First-principles data

[r²SCAN+rVV10] PbLi3 (110) surface (Fm-3m): specific surface energy = 0.74 J/m^2
[r2SCAN] Cu2CaO3 (Pmmn): shear modulus = 31 GPa, Young's modulus E = 82 GPa